* B-Nb$_2$O$_5$, -1.5% uniaxial deformation along [100]: PBEsol strain-induced change in total energy 1.974 meV per atom, longitudinal stress in uniaxial tension (+) or compression (−) -3.403 GPa